[hybrid DFT (HSE06)] Hf3AuCu2Zn3 (space group P31m), Zr substituting for Hf, 1 in 9: DOS within ~0.4 eV of EF = 0.472 states/eV per atom
[DFT-PBEsol] trigonal TlMnAsI₆ (space group No. 149), neutral missing iodine atom (V_I), 27-atom cell: total magnetic moment per cell = 14 μB, maximum atom-resolved spin moment = 4.423 μB
[hybrid DFT (HSE06)] tetragonal Ti₃MoRu₂ (space group No. 123), silver-for-ruthenium substitution (Ag_Ru), 1 in 8: DOS within ~0.4 eV of EF = 0.514 states/eV per atom
[DFT (r2SCAN)] monoclinic Pt₃Sn₂SeS₉ (space group No. 8) (remark: doubtful: it includes the strain energy of another functional's geometry): formation energy per atom = -0.5 eV per atom
[DFT (r2SCAN)] Ta2O5 (space group Cmmm), neutral K interstitial, 28-atom cell, from the pure elements: E_f = -1.2 eV
[HISS] (112̄0)-oriented trigonal Be₂HgZnTe₄ surface (space group No. 156), 6.3 Å film: theoretical direct band gap = 2.731 eV
[HISS] (010)-oriented orthorhombic CdHg₄SeTe₄ surface (space group No. 44), 9.1 Å film: theoretical direct band gap = 1.563 eV
[hybrid DFT (HSE06)] tetragonal Nb₆MoRu (space group No. 139) (remark: doubtful: it includes the strain energy of another functional's geometry): formation energy per atom = -0.2 eV per atom
[PET-OMat-S (machine-learned potential)] tetragonal Ti₂Ir (space group No. 139): compression modulus = 173 GPa
[HSEsol] monoclinic La₂ScZrAs₄ (space group No. 10): DOS within ~0.4 eV of EF = 0.235 states/eV per atom
[hybrid DFT (HSE06)] (110)-oriented tetragonal WMoSi₂ surface (space group No. 99), 8.9 Å film (remark: doubtful: it includes the strain energy of another functional's geometry): surface energy per unit area = 2.5 J m⁻²
[DFT (r2SCAN)] monoclinic CsAgTeS₃ (space group No. 14), magnesium-for-silver substitution (Mg_Ag), 1 in 4: theoretical HOMO-LUMO gap = 0.000 eV